SnBi3Sb4 [Amm2] by r²SCAN+rVV10 → states at the Fermi level per eV per atom of its element (Sn 5s) 0.22, states at the Fermi level per eV per atom of its element (Sn 5p) 0.32, states at the Fermi level per eV per atom of its element (Bi 6s) 0.037, states at the Fermi level per eV per atom of its element (Bi 6p) 0.28, states at the Fermi level per eV per atom of its element (Sb 5s) 0.040, states at the Fermi level per eV per atom of its element (Sb 5p) 0.40
Au4InLa5 [P4/mmm, no. 123] by DFT-r2SCAN → states at the Fermi level per eV per atom of its element (La 5d) 0.96, states at the Fermi level per eV per atom of its element (La 4f) 0.11, states at the Fermi level per eV per atom of its element (Au 5d) 0.082, states at the Fermi level per eV per atom of its element (In 5s) 0.039, states at the Fermi level per eV per atom of its element (In 5p) 0.29
BaMgZn2Al [I-4m2] by DFT-r2SCAN → states at the Fermi level per eV per atom of its element (Ba 5d) 0.83, states at the Fermi level per eV per atom of its element (Zn 3d) 0.007, states at the Fermi level per eV per atom of its element (Al 3p) 0.55
CaGe2Rh2 [I4/mmm, no. 139] by DFT-r2SCAN → states at the Fermi level per eV per atom of its element (Ca 3d) 0.19, states at the Fermi level per eV per atom of its element (Rh 4d) 0.28, states at the Fermi level per eV per atom of its element (Ge 4s) 0.033, states at the Fermi level per eV per atom of its element (Ge 4p) 0.21
Au2Cu2Hf [R-3m, no. 166] by DFT-r2SCAN → states at the Fermi level per eV per atom of its element (Hf 5d) 1.12, states at the Fermi level per eV per atom of its element (Cu 3d) 0.086, states at the Fermi level per eV per atom of its element (Au 5d) 0.11
CaInLaSn [Pmmm, no. 47] by DFT-r2SCAN → states at the Fermi level per eV per atom of its element (Sn 5p) 0.27
FeNiCu2 [R3m] by DFT-r2SCAN → states at the Fermi level per eV per atom of its element (Fe 3d) 0.74, states at the Fermi level per eV per atom of its element (Ni 3d) 0.70, states at the Fermi level per eV per atom of its element (Cu 3d) 0.11
Zr2AuO [Cmcm] by DFT-r2SCAN → states at the Fermi level per eV per atom of its element (Zr 4d) 0.82, states at the Fermi level per eV per atom of its element (Au 5d) 0.096, states at the Fermi level per eV per atom of its element (O 2p) 0.10
Ca2Ni17 [R-3m, no. 166] by DFT-r2SCAN → states at the Fermi level per eV per atom of its element (Ca 3d) 0.12, states at the Fermi level per eV per atom of its element (Ni 3d) 0.94
BaCaCu2P2 [P-3m1] by DFT-r2SCAN → states at the Fermi level per eV per atom of its element (Ba 5d) 0.47, states at the Fermi level per eV per atom of its element (Ca 3d) 0.048, states at the Fermi level per eV per atom of its element (Cu 3d) 0.050, states at the Fermi level per eV per atom of its element (P 3p) 0.098
Nb4Ru [C2/m] by DFT-r2SCAN → states at the Fermi level per eV per atom of its element (Nb 4d) 0.62, states at the Fermi level per eV per atom of its element (Ru 4d) 0.57
Au7Cu5Sr [Imm2, no. 44] by DFT-r2SCAN → states at the Fermi level per eV per atom of its element (Sr 4d) 0.27, states at the Fermi level per eV per atom of its element (Cu 3d) 0.095, states at the Fermi level per eV per atom of its element (Au 5d) 0.067
Co3Si [P63/mmc, no. 194] by DFT-r2SCAN → states at the Fermi level per eV per atom of its element (Co 3d) 0.61, states at the Fermi level per eV per atom of its element (Si 3p) 0.22
ordered LaNiAs0.5P0.5 [P-6m2, no. 187] by DFT-r2SCAN → states at the Fermi level per eV per atom of its element (La 5d) 0.49, states at the Fermi level per eV per atom of its element (La 4f) 0.043, states at the Fermi level per eV per atom of its element (Ni 3d) 0.26, states at the Fermi level per eV per atom of its element (As 4s) 0.004, states at the Fermi level per eV per atom of its element (As 4p) 0.18, states at the Fermi level per eV per atom of its element (P 3p) 0.11
CoFe5Ir6 [C2/m, no. 12] by DFT-r2SCAN → states at the Fermi level per eV per atom of its element (Fe 3d) 0.36, states at the Fermi level per eV per atom of its element (Co 3d) 0.55, states at the Fermi level per eV per atom of its element (Ir 5d) 0.61
Ir4Mg3Zr [Im-3m, no. 229] by DFT-r2SCAN → states at the Fermi level per eV per atom of its element (Zr 4d) 0.26, states at the Fermi level per eV per atom of its element (Ir 5d) 0.29
Cu4Ti2Zn3 [P-3m1, no. 164] by DFT-r2SCAN → states at the Fermi level per eV per atom of its element (Ti 3d) 1.11, states at the Fermi level per eV per atom of its element (Cu 3d) 0.10, states at the Fermi level per eV per atom of its element (Zn 3d) 0.010
Sr3Pd3Ga2 [Pnma] by DFT-r2SCAN → states at the Fermi level per eV per atom of its element (Sr 4d) 0.31, states at the Fermi level per eV per atom of its element (Pd 4d) 0.11, states at the Fermi level per eV per atom of its element (Ga 4s) 0.031, states at the Fermi level per eV per atom of its element (Ga 4p) 0.50
AgHfNb [P4/nmm, no. 129] by DFT-r2SCAN → states at the Fermi level per eV per atom of its element (Hf 5d) 0.84, states at the Fermi level per eV per atom of its element (Nb 4d) 0.99, states at the Fermi level per eV per atom of its element (Ag 4d) 0.044
Ca3N3Ni4Si4 [I4/mmm, no. 139] by DFT-r2SCAN → states at the Fermi level per eV per atom of its element (Ca 3d) 0.16, states at the Fermi level per eV per atom of its element (Ni 3d) 0.34, states at the Fermi level per eV per atom of its element (Si 3p) 0.26, states at the Fermi level per eV per atom of its element (N 2p) 0.12
As2GaNi8 [Immm, no. 71] by DFT-r2SCAN → states at the Fermi level per eV per atom of its element (Ni 3d) 0.51, states at the Fermi level per eV per atom of its element (Ga 4s) 0.025, states at the Fermi level per eV per atom of its element (Ga 4p) 0.22, states at the Fermi level per eV per atom of its element (As 4s) 0.041, states at the Fermi level per eV per atom of its element (As 4p) 0.27
BiCaMn2O6 [Pmn21, no. 31] by r²SCAN+U → states at the Fermi level per eV per atom of its element (Ca 3d) 0.009, states at the Fermi level per eV per atom of its element (Bi 6s) 0.026, states at the Fermi level per eV per atom of its element (Bi 6p) 0.011, states at the Fermi level per eV per atom of its element (Mn 3d) 0.39, states at the Fermi level per eV per atom of its element (O 2p) 0.11
Hf5Al3 [P63/mcm] by DFT-r2SCAN → states at the Fermi level per eV per atom of its element (Hf 5d) 1.10, states at the Fermi level per eV per atom of its element (Al 3p) 0.20
Mg3Zn2In2 [C2/m] by DFT-r2SCAN → states at the Fermi level per eV per atom of its element (Zn 3d) 0.006, states at the Fermi level per eV per atom of its element (In 5s) 0.085, states at the Fermi level per eV per atom of its element (In 5p) 0.45